{"formula": "SrScTe3", "sg": "C2/m, No. 12", "xc": "GGA-PBEsol", "remark": "doubtful", "total (electronic + ionic) dielectric constant": 18.6}
{"formula": "Rb3BAs2", "sg": "C2/c, No. 15", "case": "+3.6% shear strain between [001] and [010]", "xc": "r²SCAN", "total (electronic + ionic) dielectric constant": 8.4}
{"formula": "potassium bifluoride", "sg": "R-3m, No. 166", "xc": "r²SCAN", "total (electronic + ionic) dielectric constant": 5.0}
{"formula": "potassium hydrosulfide", "sg": "P21/m, No. 11", "case": "+1.2% biaxial strain in the (001) plane", "xc": "r²SCAN", "total (electronic + ionic) dielectric constant": 6.0}